Simulation summary

TiAl in P4/mmm, L10 structure, under a constant hydrostatic tension of 2 GPa, in tension along [001], other stresses relaxed, stress and strain counted from the hydrostatic state by r2SCAN → Ti-Al bond length (most elongated bond of this type) under a tensile strain of 0% 2.858 Å, Ti-Al bond length (most elongated bond of this type) under a tensile strain of 1% 2.869 Å, Ti-Al bond length (most elongated bond of this type) under a tensile strain of 2.5% 2.885 Å